DFT results

Q: What does r²SCAN+D3(BJ)-ATM give for a neutral Mo vacancy (next to 6 Ge and 4 Si) in WMo2Ge3Si3 in Cm (27-atom cell)?
A: The density of states within about 0.4 eV of the Fermi level is 0.159 states/eV per atom.